Calculated properties

| Formula | Symmetry | Functional | Result |
|---|---|---|---|
| Co14FeZn | Amm2 | r2SCAN | states at the Fermi level per eV per atom of its element (Fe 3d) 0.38; states at the Fermi level per eV per atom of its element (Co 3d) 0.75; states at the Fermi level per eV per atom of its element (Zn 3d) 0.027 |
| O6PbSbTa | P-31c | r2SCAN | electrons per atom (filled shells, Pb 6s) 1.9; band centre from the valence band top (filled shells, Pb 6s) -5.44 eV; electrons per atom (filled shells, Pb 6p) 0.8; band centre from the valence band top (filled shells, Pb 6p) -3.59 eV; electrons per atom (filled shells, Ta 5d) 2.3; band centre from the valence band top (filled shells, Ta 5d) -4.32 eV |